Simulation summary

We ran r²SCAN on Zr$_{4}$Re$_{2}$N in No. 227 and found that its electric field gradient (EFG) V$_{zz}$ at rhenium nuclei is -12.8 ×10²¹ V/m², its Re quadrupolar asymmetry parameter η$_{Q}$ is 0.00, its Re NQCC (absolute value) is 599 MHz, its frequency of the uppermost Re NQR line is 180 MHz, its electric field gradient (EFG) V$_{zz}$ at nitrogen nuclei is 0.57 ×10²¹ V/m² and its N quadrupolar asymmetry parameter η$_{Q}$ is 0.00.
When BaNi3P3 in Pm-3n is calculated with r²SCAN, the average partial charge on barium by Bader partitioning is 1.36 e, the average partial charge on nickel by Bader partitioning is 0.05 e and the average partial charge on phosphorus by Bader partitioning is -0.50 e.